Computed values

low-density non-crystalline InGaZnO4 (mass density 5.53 g/cm³), O atom (bonded to 3 In and 1 Zn; 3.64 Å from the defect) at an O vacancy (charge 0; the missing O was bonded to 2 In and 1 Ga; nearest metals Ga at 1.8 Å, In at 1.8 Å, In at 2.7 Å, Ga at 2.9 Å and Zn at 3.3 Å); HSE06 on r2SCAN geometries (remark: such values missed their lab check; a learned potential made the glass); ¹⁷O quadrupole coupling constant (C_Q): 2.47 MHz